Computed values

DFT (PBEsol) run on α-cristobalite SiO₂(101) with a single-silanol density of 4.9 nm⁻², band of the antisymmetric C-H stretch of CH2 bonded to two C (mixed with the C-H stretch of CH bonded to two C and Ir; 3 modes per cell) at the reacting site after the step O-H* + Ir(EtCp)(cod) → O-Ir(cod)* + EtCpH (cod = 1,5-cyclooctadiene), 1.6 nm² cell (remark: not checked against measurements; another conformer than in r2SCAN+rVV10; the product may have lower forms) finished: IIR per cell (E ⊥ surface) = 11 km/mol